Q: What does PBEsol give for spinel CdCr2O4 (Fd-3m) (spins alternating (001) planes)?
A: The largest single-site spin moment (m_max) is 2.740 μB and the energy relative to the FM-initialized state is -12.94 meV per Cr atom.

Task: estimate the PBEsol result for a two-dimensional structure of GeP.
Answer: ionization potential (IP) 5.6 eV

Task: estimate the PBE+D3(BJ) result for AgAu2In2 (P3m1) (+3% biaxial strain in the (0001) plane).
Answer: cell volume per atom 21 Å^3/atom

Q: What does PBE0@PBE give for a two-dimensional structure of Mo2S3Se (remark: doubtful)?
A: The ionization potential (IP) is 6.0 eV.

Task: estimate the HSE06@PBE result for InRbS2 (I-42d) (at 4.5 GPa).
Answer: calculated E_g^dir 2.832 eV

Q: What does r²SCAN give for InN4Sc2Y (I4/mmm)?
A: The m_e* is 0.36 m0.

Q: What does CHGNet 0.3.0 (machine-learned potential) give for GeO4Si (Pc) (+3% biaxial strain in the (001) plane, other dimensions held)?
A: The E(ε) − E(0) is 4.746 meV atom⁻¹ and the mean in-plane stress (negative in compression) is 1.490 GPa.

Q: What does PET-OMat-S (machine-learned potential) give for GeSc2Se2Te2 (I-4m2) (-2% biaxial strain in the (001) plane)?
A: The E(ε) − E(0) is 9.839 meV atom⁻¹ and the mean in-plane stress (negative in compression) is -3.152 GPa.

Task: estimate the MACE-MPA-0 (machine-learned potential) result for O6Sr2TiZr (Fm-3m) (remark: without LO-TO splitting).
Answer: maximum zone-center phonon frequency (no LO-TO splitting) 814 cm-1

Q: What does MACE-MPA-0 (machine-learned potential) give for AlGaO6Y2 (R3) (remark: without LO-TO splitting)?
A: The maximum zone-center phonon frequency (no LO-TO splitting) is 638 cm-1.

Task: estimate the HSE06 result for Al5InN3P3 (P3m1).
Answer: calculated bandgap energy 0.0 eV

Task: estimate the LDA result for AlInPSb (R3m) (+3% biaxial strain in the (0001) plane).
Answer: cell volume per atom 28 Å^3/atom

Q: What does TPSS give for Mo3W (Pmma) (+1.2% uniaxial strain along [001])?
A: The near-Fermi-level density of states (DOS, window half-width ≈ 0.2 eV) is 0.566 states/eV per atom.

Task: estimate the MS2 result for a two-dimensional structure of HfS2Se2W.
Answer: near-Fermi-level density of states (DOS, window half-width ≈ 0.2 eV) 0.566 states/eV per atom

Q: What does r²SCAN give for Na6Ti2MnF18 (P-3m1)?
A: The net magnetic moment μ is 0.1 μB/atom.

Task: estimate the PBE result for Ge6MgNi6 (P6/mmm).
Answer: net magnetic moment μ 0.0 μB/atom